Computed values

Formula & Space group & System & Theory & Result \\
\hline
K$_{3}$Tl(TeO$_{3}$)$_{2}$ & P3 & - & r²SCAN+rVV10 & volume 19.8 Å³/atom \\
Ag2CdGeSe4 & I-4 & - & r²SCAN+rVV10 & density 5.72 g/cm³; energy above competing phases 11 meV/atom; cohesive energy 3.16 eV/atom \\
AgMg2AlS4 & Pmn21 & - & r²SCAN & energy of formation -1.29 eV/atom \\
Pd25Ge9 & P-3 & - & r²SCAN & volume 14.9 Å³/atom \\
Hf$_{36}$RuSn$_{18}$P$_{17}$ & P$\bar{3}$m1 & NSP calculation & r²SCAN & density 10.28 g/cm³; cohesive energy 5.73 eV/atom; states at Fermi level 0.588 per eV per atom \\
Ca$_{8}$La$_{8}$MnFe$_{8}$Sn$_{7}$O$_{48}$ & P1 & - & r²SCAN+U & largest atomic moment 4.01 μB; magnetisation 0.00 T; lead of parallel spins over the best other order -13 meV per magnetic atom \\
La3BiO6 & I213 & - & r²SCAN & bulk modulus 101 GPa \\
Lu$_{5}$NiPb$_{3}$ & P6$_{3}$/mcm & - & r²SCAN+rVV10 & density 11.68 g/cm³; energy above competing phases 13 meV/atom; cohesive energy 4.70 eV/atom; states at Fermi level 0.65 per eV per atom \\